First-principles data

Pb2S3 (space group R-3)
functional: DFT (LDA)
remark: doubtful: the gap is so narrow that the bands may be crossed or inverted
calculated smallest direct gap: 0.381 eV

Pt4Cu3AgPb8 (space group P-3m1)
functional: DFT (PBEsol)
volume per atom: 22 Å^3/atom

Sn6AlGa2N3 (space group C2/m)
functional: hybrid DFT (HSE06)
density of states within about 0.4 eV of the Fermi energy: 0.285 states/eV per atom

Ru2Co4Cu (space group R3m)
functional: DFT (PBEsol)
remark: doubtful
net magnetization: 0.8 μB per atom

Cu2HPSe4 (space group P1)
functional: hybrid DFT (HSE06)
calculated smallest direct gap: 1.683 eV

Cs2GeClBr3 (space group Immm), -3% biaxial strain in the (001) plane, other dimensions held
functional: hybrid DFT (HSE06)
mean distance to the closest neighbouring atom: 2.973 Å
shortest Cl–neighbor distance in the first coordination shell: 2.587 Å
longest Cl–X distance (X = first-shell neighbor): 2.587 Å

VSn3S7Se (space group P3m1)
functional: DFT (r2SCAN)
remark: doubtful: it includes the strain energy of another functional's geometry
formation energy: -0.6 eV atom⁻¹

GeSi5 (space group P-3m1), uniaxial strain ∥ [0001]: -2%
functional: Tersoff (force field)
volume per atom: 20 Å^3/atom